[HSE06 on r²SCAN geometries] amorphous oxide with a metal composition of In:Ga:Zn = 2:3:1, O atom (bonded to 2 In and 1 Ga; to 1 In and 2 Ga without the defect; 3.22 Å from the defect) at an O vacancy (charge 0; the missing O was bonded to 2 In and 1 Ga; nearest metals Ga at 1.5 Å, In at 2.4 Å, In at 2.5 Å, Zn at 2.9 Å and Ga at 2.9 Å) (remark: such values missed their lab check; a learned potential made the glass): ¹⁷O quadrupolar coupling constant C_Q = 5.62 MHz
[transition-state theory with Eckart tunneling on PW6B95-D3(BJ)//ωB97X-D3(BJ)] gas-phase protolysis Sc(Me-amd)Cp2 + CH3OH → Sc(CH3O)Cp2 + HMe-amd, HMe-amd: N,N'-dimethylacetamidine, Me-amd: N,N'-dimethylacetamidinate (remark: the same calculation in ωB97M-V missed its lab check on rates; overstated, as the saddle lies below the reactants): log₁₀[k∞(100 °C)/(cm³ molec⁻¹ s⁻¹)] = -14.8, log₁₀[k∞(200 °C)/(cm³ molec⁻¹ s⁻¹)] = -15.0, log₁₀[k∞(300 °C)/(cm³ molec⁻¹ s⁻¹)] = -15.1, log₁₀[k∞(400 °C)/(cm³ molec⁻¹ s⁻¹)] = -15.1
[r2SCAN meta-GGA] amorphous Ga-Zn oxide (Ga:Zn = 1:5), O atom (bonded to 1 Ga and 3 Zn at 1.83 to 2.14 Å), defect-free, quenched sample 3 (remark: such values missed their lab check; a learned potential made the glass): ¹⁷O quadrupolar coupling constant C_Q = -2.55 MHz, quadrupole asymmetry parameter η = 0.82
[HSE06 ΔSCF on r²SCAN+rVV10 geometries] bare monoclinic ZrO2(-111), N atom (bonded to 3 C, and to Zr of the surface) of intact adsorbed NMe3, coverage 0.75 per nm² (remark: its lab check passed, but had no case like this): N 1s core-level binding energy (CLBE, from the surface's pre-adsorption vacuum level, aligned to one measured peak) = 405.43 eV
[HSE06 on r²SCAN+rVV10 geometries] an SnS-type monolayer of Ge2STe (Ge and S above, Ge and Te below), uniform polarization reversal at fixed lattice (remark: not checked against measurements; not at this method's own saddle): energy barrier ΔE for ferroelectric switching = 401.21 meV per 4-atom cell
[PBEsol on HSE06 geometries] wurtzite AlN in P63mc, Ti on Al's site next to Zn on Al's site, charge -1, spin 1/2, about Cs symmetry, nucleus: Al with 4 N at 1.87 to 1.91 Å, 3.19 Å from the atom with the most spin, mean of 2 alike (remark: the isotropic part lacks core polarization): a_iso(²⁷Al) = 11.6 MHz, ²⁷Al anisotropic hyperfine constant b (A∥ = a + 2b) = 1.15 MHz
[r²SCAN+rVV10] H/Si(001)-(2×1) (fully covered apart from the reacting sites), band of the antisymmetric deformation of GeH3 bonded to Si (mixed with the antisymmetric deformation of GeH3 bonded to Sn; 2 modes per cell) at the reacting site after the step Ge2H6(g) → GeH3* + GeH3* (at the two atoms of one dimer (bare Si and bare Sn)), slab model with a cell area of 2.4 nm² (remark: the product may have lower forms): lowest harmonic frequency in the band = 873 cm-1, harmonic vibrational frequency of the band's highest mode = 878 cm-1
[binary-encounter-Bethe (BEB) theory on Hartree-Fock orbitals with an ωB97M-V threshold] gaseous YCl3(NMe3), name: trichloro(trimethylamine)yttrium (remark: not checked against measurements): 12 eV total electron ionisation (EI) cross-section = 0.161 Å², 15 eV total electron ionisation (EI) cross-section = 2.76 Å², 20 eV total electron ionisation (EI) cross-section = 7.87 Å², 30 eV total electron ionisation (EI) cross-section = 15.1 Å², 50 eV total electron ionisation (EI) cross-section = 21.2 Å², 70 eV total electron ionisation (EI) cross-section = 22.6 Å²
[HISS] hexagonal BN, V_{N}, total magnetic moment 1 μB for q = 0 and 0 μB for q = -1 (remark: such values missed their lab check): vertical emission energy for radiative electron capture at charge state 0 = 0.58 eV, vertical defect-to-conduction-band transition energy, initial charge -1 = 2.24 eV, vertical emission energy for radiative capture of a hole by the defect in charge state -1 = 4.02 eV, vertical excitation energy from the VBM to the defect level, initial charge state 0 = 5.68 eV
[DD-r²SCAN] CuAu-I ordered InGaAs₂ in P4̄m2, #115, Cu_{Ga}, total magnetic moment 1 μB for q = -1 and 0 μB for q = -2: mass-weighted structural difference ΔQ = (Σ mi ΔR_i²)^½ between charge states -1 and -2 = 2.13 amu^½ Å, largest single-atom relaxation between charge states -1 and -2 = 0.07 Å
[rev-vdW-DF2] Nb in place of one Al atom 2.3 Å below the Al-terminated θ-CuAl2(001) surface: height of Nb relative to the top atomic plane of the clean surface = -2.24 Å, deviation of the niobium atom from the regular lattice position = 0.11 Å, minimum Nb–Cu interatomic distance = 2.67 Å, minimum Nb–Al interatomic distance = 2.74 Å, Bader charge on Nb = 0.27 e, maximum host-atom displacement = 0.38 Å
[B3LYP-D4/C-PCM] aqueous-phase Si–H scission of SiH(OH)₂-H by the HF₂⁻ ion, 3 additional explicit water molecules, 1 M etchant, associative mechanism (remark: this method missed its lab check): increase in Gibbs energy at 25 °C across the pair of points setting the barrier in ωB97M-V = 67.8 kJ mol⁻¹